Calculated properties

r2SCAN gives Ge at the coincidence interface of Cu(111) with Ti-terminated TiN(111) (one solute atom per 0.66 nm², matched at 4:3 surface cells, rotated by 30°, TiN strained by -2.4% and -2.4%) (remark: not checked against measurements; an idealized interface, with no sites tried inside the TiN; the conductor would break within itself first) a free-surface segregation energy from a substitutional site in bulk Cu (negative if bound) (solute on the Cu fracture surface) of -0.83 eV.